Compound	Space group	System	Method	Remark	Result
α-quartz germanium dioxide	No. 152	Al atom occupying a Ge lattice site (Al_Ge), net spin moment: 1 μB for charge 0, 0 μB for charge -1	HISS	such values missed their lab check	emission width at 0 K (electron capture at charge 0) 0.65 eV
beta-gallium oxide	No. 12	vacancy-C pair (Vac_O–C_O), at O sites with 3 Ga neighbors (average 1.91 Å) and 4 Ga neighbors (average 2.01 Å), spin moment 1 μB in the +1 charge state and 0 μB in the 0 charge state, with the 0 charge state in a metastable structure	HSE	one charge is never the lowest (negative U); the host also self-traps holes; such values missed their lab check	emission width at 0 K (hole capture at charge 0) 0.58 eV
m-zirconia	-	Ni atom occupying a Zr lattice site (Ni_Zr), net spin moment: 1 μB for charge -1, 2 μB for charge -2	HISS	such values missed their lab check	emission width at 0 K (electron capture at charge -1) 0.67 eV
AlN (aluminum nitride)	-	Ir atom occupying an Al lattice site (Ir_Al), net spin moment: 2 μB for charge -2, 1 μB for charge -3, metastable defect configuration for charge -3	HSE	such values missed their lab check	emission width at 0 K (hole capture at charge -3) 0.44 eV